First-principles data

| Crystal | Symmetry | Case | Functional | Remark | Formation energy from the elements [eV atom⁻¹] | measured |
|---|---|---|---|---|---|---|
| Ge3Pb4C3 | R3m | - | PET-MAD-S 1.6 (machine-learned potential) | - | 0.7 | - |
| Hf6GeSi | Pm-3 | - | r2SCAN+rVV10 | doubtful: it includes the strain energy of another functional's geometry | -0.3 | - |
| Al1 Co7 Ru1 Ta3 | P3m1 | - | DFT (PBEsol) | - | -0.3 | - |
| Hf1 N4 Sc1 Zr2 | P2/m | - | HSE06 hybrid DFT | - | -1.9 | - |
| Cu6 Pd2 Sb1 Sn3 | Pmm2 | - | DFT-LDA | doubtful: it includes the strain energy of another functional's geometry | 0.0 | - |
| ordered YAgSe0.75S0.25Te | Pm | - | r2SCAN+SOC | doubtful: it includes the strain energy of another functional's geometry | -1.3 | - |
| Ga2 Mn2 Si1 Y2 | C2/m | - | PET-OMat-S (machine-learned potential) | - | -0.4 | - |
| Al1 F6 Tl1 | R-3 | - | HSE06 hybrid DFT | - | -2.8 | - |
| Cl3 Cs1 Ga1 | Pm-3m | starting from the Pm-3m structure | r2SCAN+D3(BJ) | doubtful: it includes the strain energy of another functional's geometry | -1.7 | - |
| Ni1 Pt7 | Fm-3m | - | MACE-MPA-0 (machine-learned potential) | - | 0.0 | - |
| Nb5 Pd1 Ta1 Ti1 | Immm | - | PET-OMat-S (machine-learned potential) | - | -0.1 | - |
| Ba1 Ca1 Fe1 O6 Sr1 | F-43m | - | r2SCAN meta-GGA | - | -2.4 | - |
| Ga2P2Se3Te3 | P2/m | - | r2SCAN+D3(BJ) | - | -0.1 | - |
| stannite Cu2CdSnS4 | I-42m | - | vdW-DF3-opt2 | - | -0.5 | - |
| ordered HfAuAl1.5Ga0.5 | Fmmm | - | r2SCAN meta-GGA | - | -0.5 | - |
| Hf4 Ni1 P1 | P4/mcc | - | r2SCAN meta-GGA | - | -0.7 | - |
| Sc2H2ClBr3 | P3m1 | - | PET-MAD-S 1.6+D3(BJ) (machine-learned potential) | - | -1.8 | - |
| As1 Ga4 N1 P2 | Cm | - | PBEsol+D3 | doubtful: it includes the strain energy of another functional's geometry | -0.4 | - |
| rhombohedral BaTiO3 | - | - | LAK | - | -3.5 | BaTiO3 (P4mm): formation enthalpy -3.4405 eV/atom (298 K) |
| Ga1 Ge1 P1 | P3m1 | - | DFT (PBEsol) | - | -0.2 | - |
| Bi1 O8 Sb1 Sc2 | Cmmm | - | DFT (PBEsol) | - | -2.2 | - |
| L12 VRh3 | - | - | PET-OMat-S (machine-learned potential) | - | -0.4 | - |
| Au2CdSiS3Se | Cm | - | WC | doubtful: it includes the strain energy of another functional's geometry | -0.3 | - |
| Mo1 Si1 Zr1 | I4/mmm | - | r2SCAN+rVV10 | - | -0.7 | - |
| Cr1 Mn1 W2 | Fm-3m | - | rev-vdW-DF2 | - | 0.1 | - |
| Al3 As1 B1 Sb3 | P3m1 | - | SCAN+rVV10 | - | 0.2 | - |
| Ga5N2P2As | Imm2 | - | HSE06 hybrid DFT | doubtful: it includes the strain energy of another functional's geometry | -0.3 | - |
| Co2 Sb1 Zr1 | P6_3/mmc | - | HSE06 hybrid DFT | - | -0.2 | - |
| Ga3 Nb1 Ti4 | I4/mmm | - | LAK | - | -0.4 | - |
| Fe5 Ga1 Si2 | I4/mmm | - | DFT-LDA | - | -0.4 | - |
| P2O2Se | I4/mmm | - | RPA@r2SCAN | - | -0.2 | - |
| Ge2 Nb3 | P4/mbm | - | DFT-LDA | doubtful: it includes the strain energy of another functional's geometry | -0.5 | - |